{"formula": "CdAs2 (411) surface", "sg": "I4122, tetragonal", "case": "against: water", "xc": "band alignment (HSE06, as a correction to r2SCAN+rVV10)", "remark": "from the mean of two unlike faces", "HSE06 driving force for photocatalytic H₂ evolution at pH 7 [eV]": -0.30, "band-edge overpotential for oxygen evolution χ(O₂) at pH 7 (HSE06) [eV]": 0.01, "lower of the HSE06 driving forces for hydrogen and oxygen evolution at pH 7 [eV]": -0.30}
{"formula": "stannite-type Cu2CdSiTe4 (001) surface", "xc": "band alignment (HSE06, as a correction to r2SCAN+rVV10)", "HSE06 driving force for photocatalytic H₂ evolution at pH 7 [eV]": 0.50, "band-edge overpotential for oxygen evolution χ(O₂) at pH 7 (HSE06) [eV]": -0.32, "HSE06 limiting driving force for water splitting at pH 7 on the most stable surface [eV]": -0.32}
{"formula": "ordered LiMg0.5Cd0.5P (100) surface", "sg": "P-4m2, tetragonal", "xc": "band alignment (HSE06, as a correction to r2SCAN+rVV10)", "remark": "about 0.5 eV less on a face of like energy", "HSE06 driving force for photocatalytic H₂ evolution at pH 7 [eV]": 1.47}
{"formula": "ordered CuAlTe0.5Se1.5 (001) surface", "sg": "C2, monoclinic", "xc": "band alignment (HSE06, as a correction to r2SCAN+rVV10)", "HSE06 driving force for photocatalytic H₂ evolution at pH 7 [eV]": 0.34, "band-edge overpotential for oxygen evolution χ(O₂) at pH 7 (HSE06) [eV]": 0.55, "HSE06 limiting driving force for water splitting at pH 7 on the most stable surface [eV]": 0.34}
{"formula": "CsRbSn2O3 (0001) surface", "sg": "R-3m, rhombohedral", "xc": "band alignment (HSE06, as a correction to r2SCAN+rVV10)", "HSE06 driving force for photocatalytic H₂ evolution at pH 7 [eV]": 2.99, "band-edge overpotential for oxygen evolution χ(O₂) at pH 7 (HSE06) [eV]": -2.63, "HSE06 limiting driving force for water splitting at pH 7 on the most stable surface [eV]": -2.63}
{"formula": "AlN (110) surface", "sg": "F-43m, cubic", "xc": "band alignment (HSE06, as a correction to r2SCAN+rVV10)", "HSE06 driving force for photocatalytic H₂ evolution at pH 7 [eV]": 1.70, "band-edge overpotential for oxygen evolution χ(O₂) at pH 7 (HSE06) [eV]": 1.62, "HSE06 limiting driving force for water splitting at pH 7 on the most stable surface [eV]": 1.62}
{"formula": "GeAs (20-1) surface", "sg": "C2/m, monoclinic", "xc": "band alignment (HSE06, as a correction to r2SCAN+rVV10)", "HSE06 driving force for photocatalytic H₂ evolution at pH 7 [eV]": 0.00, "band-edge overpotential for oxygen evolution χ(O₂) at pH 7 (HSE06) [eV]": -0.51, "HSE06 limiting driving force for water splitting at pH 7 on the most stable surface [eV]": -0.51}
{"formula": "CuAlTe2 (110) surface", "sg": "I-42d, tetragonal", "xc": "band alignment (HSE06, as a correction to r2SCAN+rVV10)", "HSE06 driving force for photocatalytic H₂ evolution at pH 7 [eV]": 0.87, "band-edge overpotential for oxygen evolution χ(O₂) at pH 7 (HSE06) [eV]": 0.16, "HSE06 limiting driving force for water splitting at pH 7 on the most stable surface [eV]": 0.16}